First-principles data

At the r²SCAN level, BaCu2O4 [Cmmm] shows a shear modulus of 29 GPa and a Young's modulus of 76 GPa.